When MnCu₄Au [Cmmm, no. 65] is calculated with DFT (r2SCAN), the maximum ρλ over the transport axes is 12.8 ×10⁻¹⁶ Ω m². We ran DFT (r2SCAN) on Pd2CuSn [Pmma] and found that its maximum ρλ over the transport axes is 11.3 ×10⁻¹⁶ Ω m². We ran DFT (r2SCAN) on Au₄ZnSn [P2/m, no. 10] and found that its maximum ρλ over the transport axes is 12.5 ×10⁻¹⁶ Ω m². When Sr₄Mg₃Zn [P4/mmm, no. 123] is calculated with DFT (r2SCAN), the maximum ρλ over the transport axes is 17.7 ×10⁻¹⁶ Ω m². When ZrSbSe4 [C2/m] is calculated with r²SCAN+rVV10, the maximum ρλ over the transport axes is 149 ×10⁻¹⁶ Ω m². We ran DFT (r2SCAN) on Ga₅AlSn [P4/mmm, no. 123] and found that its maximum ρλ over the transport axes is 9.67 ×10⁻¹⁶ Ω m². When Ti₂AuN MAX phase is calculated with DFT (r2SCAN), the maximum ρλ over the transport axes is 33.0 ×10⁻¹⁶ Ω m². When ZrFeAs2 [P4/nmm] is calculated with DFT (r2SCAN), the maximum ρλ over the transport axes is 107 ×10⁻¹⁶ Ω m².